{"compound": "amorphous SiO2 with 4.1 OH/nm²", "system": "band of the bend of CH bonded to two C and Hf (the 2nd highest in wavenumber of 6 such; one mode per cell) at the reacting site after the step O-H* + (O)2Hf(C5H5)(NMe2)* → (O)3Hf(C5H5)* + HNMe2 (earlier: HfCp(NMe2)3 binds at O-H and loses NMe2 as HNMe2, then the grafted group loses NMe2 as HNMe2 to another O-H), 1.5 nm² cell", "method": "PBEsol", "remark": "not checked against measurements; one small patch, and a learned potential made the glass; the product may have lower forms", "IR intensity per cell from the dynamic dipole normal to the surface [km/mol]": 0.1}